gas-phase dissociation Si(OH)(OMe)2 → Si(OH)(OMe) + OCH3 | CCSD(T)//ωB97X-D3(BJ) (remark: not checked against measurements) | bond dissociation energy at 0 K 2.85 eV
PZO (Pbam), substitutional Al impurity at the Pb site ($\mathrm{Al_{Pb}}$), on the 4h site with 8 O neighbours at a mean 2.73 Å | DD-RSH-CAM (remark: a lower state may be missing; a further charge may be stable; this method missed its lab check) | q$_{max}$ (stable charge states) 1 e | lowest stable charge state q -1 e
gas-phase fragmentation of La(SiH$_3$)$_3$ into separated La(SiH$_3$)$_2$⁺ (isomerized) and SiH$_3$⁻ ions by inelastic electron scattering | B2GP-PLYP-D3(BJ)//ωB97X-D3(BJ) (remark: not checked against measurements) | minimum energy thermochemically required for the reaction at 0 K 6.34 eV
Langmuir–Hinshelwood step acac(a) + NH$_3$(a) → Hacac(a) + NH$_2$(a) over Mo(321), Hacac: acetylacetone (enol), acac: acetylacetonate | r2SCAN+rVV10//rev-vdW-DF2 (remark: not checked against measurements) | energy change of the surface reaction, each species adsorbed on its own -0.10 eV
monoclinic gallium(III) oxide, vacancy–Ge complex ($\mathrm{v_{O}}$–$\mathrm{Ge_{Ga}}$), charge +1, on the O site with 3 Ga at 1.84 to 1.94 Å and the Ga site with 4 O at 1.84 to 1.87 Å, atom: Ga with 3 O at 1.84 to 1.87 Å and 1 Ge at 2.58 Å, 1.7 Å from the defect | HSE06 ΔSCF on r2SCAN geometries (remark: such values missed their lab check, which had only other elements) | Ga 2p binding energy shift with respect to the corresponding site in the pristine bulk 0.42 eV | Ga 2p core-level shift with respect to the site-averaged pristine bulk value 0.47 eV
α-cristobalite SiO2(101) with 4.9 single silanols per nm², Cl atom (in Cl2H2MoNO; bonded to Mo; accepting an H bond from O; one of 2 alike) of the adsorbed product of the step O-MoOCl3* + NH3 → O-MoOCl2(NH2)* + HCl (earlier: MoOCl4 binds at O-H and loses Cl as HCl), coverage 0.61 per nm² | HSE06 ΔSCF on r2SCAN+rVV10 geometries (remark: not checked against measurements; the product may have lower forms) | Cl 2p3/2 CLS vs. Mo-bonded Cl in gas-phase MoOCl$_4$ -1.43 eV
B-tantala, Ru at an interstitial site ($\mathrm{Ru_{i}}$) | DFT (r2SCAN) | closest ruthenium–oxygen distance, charge state +6 1.82 Å | closest ruthenium–oxygen distance, charge state +5 1.90 Å | closest ruthenium–oxygen distance, charge state +4 1.92 Å | closest ruthenium–oxygen distance, charge state +3 1.99 Å | closest ruthenium–oxygen distance, charge state +2 2.05 Å | closest ruthenium–oxygen distance, charge state 0 2.01 Å
Ge-Te bond breaking by acid hydrolysis (H$_3$O⁺, aqueous) in the GeH$_2$(OH)-TeGeH$_3$ cluster model of GeTe, 3 further explicit waters, etchant at 1 mol/L, direct path with no adduct | PBE0-D3(BJ)/SMD//B3LYP-D4 (remark: this method missed its lab check; the change with temperature is unreliable; probably too high, as the hydronium must stay beside the bond) | log10 of the per-bond transition state theory rate in s⁻¹ at 80 °C in 1 M etchant -3.6 | log10 of the per-bond transition state theory rate in s⁻¹ at 160 °C in 1 M etchant -2.2
initially clean rutile TiO$_2$(110) with 5.2 O atoms per nm² each replaced by 2 F atoms, 1.15 nm² cell | r2SCAN+rVV10 (remark: sensitive to the slab's thickness) | mean net atomic charge (Bader) of added F with 1 Ti neighbors -0.57 e | mean bonded F-Ti interatomic distance, added F attached to 1 Ti 1.745 Å
the reactant complex of the gas-phase abstraction Cu(iPr-amd) + H → Cu(CH3CH(CH2)NC(CH3)NCH(CH3)CH3) + H2, doublet; iPr-amd: N,N'-diisopropylacetamidinate | ωB97X-D3(BJ) | molar entropy at 298 K and 1 bar referenced to the isolated reactants -103.1 J/(mol K) | length of the extra copper-hydrogen bond connecting the two reaction partners 1.51 Å | Mayer bond index of the additional Cu–H bond joining the two reactants 0.90 | overall charge on the first reactant's atoms by Hirshfeld (stockholder) partitioning 0.23 e | fragment spin population of reactant 1 0.90
ScPtSi (Pnma), r2SCAN structure, axes b < a < c | HSE06 + Boltzmann transport with a constant mean free path (remark: the same calculation in r2SCAN missed its lab check; so anisotropic that a polycrystal's value can lie far from the mean) | low-field Hall coefficient R$_0$ for H ∥ a at T = 295 K 3.73 ×10⁻¹⁰ m³/C | ordinary Hall coefficient R$_0$ at 295 K in a weak field parallel to b (negative for electron-like carriers) 3.67 ×10⁻¹⁰ m³/C | ordinary Hall coefficient R$_0$ in the low-field limit (T = 295 K, H ∥ c, negative for electrons) 3.16 ×10⁻¹⁰ m³/C | direction-averaged initial slope dρ_H/dB of the ordinary Hall resistivity at 295 K (negative if electron-like) 3.52 ×10⁻¹⁰ m³/C
amorphous mixed oxide of indium, gallium and zinc in the atomic proportions 10:1:1, O atom (of a hydroxyl; neighbours Ga at 2.00 Å (which has 6 O), In at 2.17 Å (4 O); H at 0.970 Å; 0.97 Å from the defect) at interstitial H (charge -1; as a hydroxyl; nearest metals In at 2.6 Å, Ga at 2.6 Å, Ga at 2.8 Å, In at 2.8 Å and In at 3.1 Å) | DFT (r2SCAN) (remark: such values missed their lab check; a learned potential made the glass; it may ionize in a larger cell; metals trap two of the electrons, and in HSE06 such forms are almost never as stable as charge +1; includes a lasting rearrangement of the glass; the sign means little, as η is near 1) | oxygen-17 quadrupolar coupling C_Q -7.09 MHz | asymmetry η$_Q$ of the quadrupole coupling tensor 0.87
RuAl$_2$ (Fddd) | rev-vdW-DF2 (remark: not checked against measurements) | Gibbs free energy of formation at 200 °C (harmonic approximation) -0.654 eV per atom | Gibbs free energy of formation at 300 °C (harmonic approximation) -0.648 eV per atom | Gibbs free energy of formation at 400 °C (harmonic approximation) -0.642 eV per atom
isolated system of one neutral beryllium atom and one neutral osmium atom, lowest electronic state found, head-on collision, by centre-of-mass energy | scalar-relativistic Hartree-Fock (remark: not checked against measurements) | closest-approach distance at 300 eV 0.584 Å | closest-approach distance at 1000 eV 0.3898 Å | closest-approach distance at 3000 eV 0.2493 Å
a-Si$_2$N$_2$O with NH$_2$, OH and NH surface densities of 1.7, 3.4 and 3.4 nm⁻², reaction N-H* + GeCl4 → N-GeCl3* + HCl, 1.18 nm² cell | HSE06-D3(BJ)//r2SCAN+rVV10 (remark: r2SCAN+rVV10 missed its lab check on barriers; its edge-sharing tetrahedra may be unusually reactive; one patch of a glass that a learned potential made; the slab has a lower form) | TS energy relative to separated reactants -0.12 eV
one Mo atom on free-standing pristine monolayer 1H-WSe2, at 4% biaxial tension | rev-vdW-DF2 on r2SCAN+rVV10 geometries (remark: the same calculation in r2SCAN+rVV10 missed its lab check) | binding energy at the global-minimum site with respect to the free atom, positive if bound 3.87 eV
monoclinic hafnia (P2$_1$/c), $\mathrm{Mn_{i}}$ migration, path: the lowest for long-range travel within one plane, charge +3 | hybrid DFT (HSE06) (remark: a rival form or path lies close; not checked against measurements) | activation volume for migration (positive when the barrier increases with pressure) 15.5 Å^3
anatase TiO$_2$:Y,Cl (1 Y replacing Ti, 1 Cl replacing O, 16-formula-unit cell), lowest arrangement found, stress-free, space group Pm, the ideal anatase cell's axes a ≤ b | DFT (PBEsol) (remark: the same calculation in PBEsol on the r2SCAN+rVV10 structure missed its lab check) | optical dielectric constant along the a axis 6.43 | ε$_∞$ (E ∥ b) 6.41 | c-axis electronic dielectric constant 6.05
indium zinc oxide (amorphous, 1 In per 3 Zn), Zn atom (neighbours O at 2.00, 2.04, 2.09, 2.11 and 2.37 Å; H at 1.74 Å; nearest metal Zn at 2.78 Å; 1.74 Å from the defect) at interstitial H (charge 0; as H on metal; nearest metals Zn at 1.7 Å, Zn at 1.8 Å, Zn at 2.8 Å, Zn at 2.9 Å and In at 2.9 Å) | LAK on r2SCAN geometries (remark: a learned potential made the glass; the structure isn't a minimum in HSE06; this form is never the stable one in HSE06) | s-projected atomic spin population (PAW sphere) -0.010 electrons | p component of the local spin magnetization in the PAW sphere 0.005 electrons | d spin density integrated over the atom's PAW sphere 0.070 electrons
adsorbed WF$_6$ on amorphous Al$_2$O$_3$ at an OH coverage of 7.2 groups per nm², coverage 0.90 per nm², intact | r2SCAN+rVV10 (remark: not checked against measurements; one small patch, and a learned potential made the glass; the surface is metastable, as it has a lower form; a bond of the surface opens) | adsorption energy, negative when adsorption is favourable -1.43 eV
PdAsSe (P2$_1$3), r2SCAN structure | HSE06 + Boltzmann transport with a constant relaxation time (remark: the same calculation in r2SCAN missed its lab check on Hall coefficients for a constant mean free path; the mean Hall coefficient's sign depends on the scattering that is assumed) | 295 K ordinary Hall coeff. (low field, − for electrons, + for holes) -2.98 ×10⁻¹⁰ m³/C
nickel hydride (Fm$\bar{3}$m), r2SCAN structure | LAK + Boltzmann transport with a constant mean free path (remark: the same calculation in r2SCAN missed its lab check) | 295 K ordinary Hall coeff. (low field, − for electrons, + for holes) -0.226 ×10⁻¹⁰ m³/C
amorphous mixed oxide of indium, gallium and zinc in the atomic proportions 3:1:2, O atom (bonded to 3 In and 1 Zn at 2.11 to 2.23 Å), defect-free, quenched sample 3 | r2SCAN with semicore states (remark: such values missed their lab check; a learned potential made the glass) | oxygen-17 quadrupolar coupling C_Q 2.50 MHz
the gas-phase reaction HfI4 + cyclo[OSiH2OSiH2] → Hf(OSiH2OSiH2I)I3, second reactant: a molecular model of a siloxane ring of two Si; surface modeled: silica | r2SCAN-D4//ωB97X-D3(BJ) (remark: not checked against measurements) | ΔH‡ (298 K, singlet path, vs. separated reactants) -36.7 kJ mol⁻¹
zinc-blende GaP (F-43m), Au on Ga's site, net spin 2 μB at charge 0 and 1 μB at charge -1 | HISS + one-dimensional multiphonon theory with HSE06 coupling (remark: the spin is unsure; from an extrapolated curve; other routes probably dominate; such values missed their lab check badly, and real capture can be far faster) | σ$_p$ (direct multiphonon, 300 K, q = -1) 3.4e-18 cm²
ZrSi2 (Cmcm), Si vacancy | RPBE (remark: the same calculation in r2SCAN missed its lab check on diffusion in compounds) | defect formation energy plus migration barrier along the c axis, stoichiometric crystal at 300 °C 1.35 eV
a perfect crystal of fcc Cu, pulled normal to (310) at 0 K with the lateral lattice held and no shear, in its smallest cell, which allows no slip, tension positive | DFT (r2SCAN) | σ$_n$ at ε = 0% -0.2 GPa | σ$_n$ at ε = 3% 5.9 GPa | σ$_n$ at ε = 6% 10.7 GPa | σ$_n$ at ε = 9% 14.4 GPa | σ$_n$ at ε = 12% 17.2 GPa | σ$_n$ at ε = 15% 19.3 GPa
gas-phase dissociation WF6(NMe3)⁻ (in loosely held pieces) → WF6⁻ + NMe3 | ωB97M-V//ωB97X-D3(BJ) (remark: not checked against measurements) | fragmentation energy at 0 K 0.19 eV
amorphous mixed oxide of indium, gallium and zinc in the atomic proportions 5:1:6, O atom (neighbours Ga at 1.80 Å (which has 3 O), Zn at 2.08 Å (5 O), Zn at 2.13 Å (4 O); 2.07 Å from the defect) at an O vacancy (charge +1; the missing O was bonded to 1 In, 1 Ga and 2 Zn; nearest metals Ga at 1.6 Å, In at 2.1 Å, Zn at 2.2 Å, Zn at 2.9 Å and Zn at 2.9 Å) | HSE06 on r2SCAN geometries (remark: not checked against measurements; a learned potential made the glass; it may ionize in a larger cell; this form is never the stable one in HSE06) | isotropic ¹⁷O hyperfine constant a$_{iso}$ -42.4 MHz | ¹⁷O hyperfine principal value (smallest in magnitude) -25.6 MHz | ¹⁷O hyperfine tensor eigenvalue of second-largest magnitude -26.2 MHz | principal ¹⁷O HFCC (largest in magnitude) -75.5 MHz
otherwise Cl-passivated Si(001)-2×1 surface, reaction SiCl2(g) → SiCl2* (addition to dangling bonds; the Si atom bridges the two sites) at the two atoms of one dimer (bare Si and bare Si), 2.36 nm² cell | r2SCAN+rVV10 (remark: the saddle may be that of another motion) | Si-Si distance at the transition state (a bond that the reaction forms, shorter of two) 2.33 Å | Si-Si distance at the transition state (a bond that the reaction forms, longer of two) 3.44 Å | lower limit of the transition-state imaginary frequency 33 cm^-1
isolated system of one neutral oxygen atom and one neutral nickel atom, lowest electronic state found, classical scattering by the repulsive part of the potential, by centre-of-mass energy | scalar-relativistic MP2 (remark: not checked against measurements) | cross section for momentum transfer at an energy of 100 eV 2.04 Å² | cross section for momentum transfer at an energy of 300 eV 1.18 Å² | cross section for momentum transfer at an energy of 1000 eV 0.595 Å² | cross section for momentum transfer at an energy of 3000 eV 0.264 Å²
pristine C54-TiSi$_2$(001), reaction HfCpCl3 → Hf(C5H5)Cl2* + Cl* (HfCpCl3 = trichloro(cyclopentadienyl)hafnium), 1.57 nm² cell | r2SCAN+rVV10 (remark: not checked against measurements; other bonds change too; the slab has a lower form) | reaction energy from the separated reactants to the adsorbed products -3.28 eV